First-principles data

Q: What does PBEsol on r²SCAN geometries give for Os_i diffusion in hafnium diboride (HfB2) in P6/mmm (remark: not checked against measurements; may not be converged with the cell's size)?
A: The solution energy at the highest saddle point, relative to bulk Os is 13.89 eV.